DFT results

- SrHfSe3 (space group #2): AM05 (remark: doubtful) mean electron mass 0.32 m_e